{"compound": "RbLiPtF6", "space_group": "P312, No. 149", "method": "PBEsol", "remark": "doubtful: two programs disagree under PBEsol", "mean electron effective mass [electron masses]": 6.78}
{"compound": "HfZr2TiN2", "space_group": "Pm", "method": "r²SCAN", "volume [Å³ per atom]": 15.0}
{"compound": "In3AlN4", "space_group": "R3m", "method": "HSE06", "lowest optical phonon at the zone centre (negative if imaginary) [cm⁻¹]": 67.22}
{"compound": "SbAlF6", "space_group": "R-3", "method": "optB88-vdW", "remark": "doubtful: it includes the strain energy of another functional's geometry", "formation energy [eV per atom]": -3.08}
{"compound": "Cd4ZnTe5", "space_group": "I-4m2", "method": "PET-OMAD-S (machine-learned potential)", "bulk modulus [GPa]": 41}
{"compound": "TiMoSi", "space_group": "P4/nmm, No. 129", "method": "PET-OMat-S (machine-learned potential)", "remark": "without LO-TO splitting", "highest zone-center phonon frequency [cm⁻¹]": 380}
{"compound": "ZrAlZn", "space_group": "I4mm, No. 107", "method": "PBEsol", "formation energy [eV per atom]": -0.29}
{"compound": "Hf3Si5", "space_group": "P-62m, No. 189", "method": "PBEsol", "remark": "without LO-TO splitting", "highest zone-center phonon frequency [cm⁻¹]": 434}
{"compound": "InGeO3", "space_group": "P-31m, No. 162", "method": "r2SCAN+D3(BJ)", "lowest optical phonon at the zone centre (negative if imaginary) [cm⁻¹]": 81.73, "mean lattice thermal conductivity at 300 K [W/(m K)]": 21.41, "lattice thermal conductivity across the c axis at 300 K [W/(m K)]": 23.38, "mean lattice thermal conductivity at 300 K with a single isotope of each element [W/(m K)]": 21.62}
{"compound": "ScTi7", "space_group": "P-6m2, No. 187", "method": "r2SCAN-L", "remark": "doubtful: it includes the strain energy of another functional's geometry", "energy of mixing from Ti and Sc in the P63/mmc structure [meV/atom]": 27.82}
{"compound": "ZnPb2S3", "space_group": "Immm", "method": "HSE06", "formation energy [eV per atom]": -0.53}
{"compound": "cubic CsK2Sb", "method": "PET-OMAD-S (machine-learned potential)", "remark": "without LO-TO splitting", "highest zone-center phonon frequency [cm⁻¹]": 110}
{"compound": "Ag2HgGeTe2Se2", "space_group": "C2", "method": "PBEsol", "shear modulus (Hill average) [GPa]": 13.78, "Young's modulus (Hill average) [GPa]": 37.38, "highest zone-centre vibration of the computed cell [cm⁻¹]": 249.5, "Poisson's ratio (Hill average)": 0.356, "longitudinal speed of sound in a polycrystal [km/s]": 3.050, "transverse speed of sound in a polycrystal [km/s]": 1.443}
{"compound": "AgHg2GaTe4", "space_group": "I-42m, No. 121", "method": "BEEF-vdW", "formation energy [eV per atom]": -0.16}
{"compound": "Ca3Si5", "space_group": "P-62m, No. 189", "method": "HSE06", "lowest optical phonon at the zone centre (negative if imaginary) [cm⁻¹]": 142.1}
{"compound": "Nb2Ti3Mn", "space_group": "R-3m, No. 166", "method": "HSE06", "bulk modulus [GPa]": 165}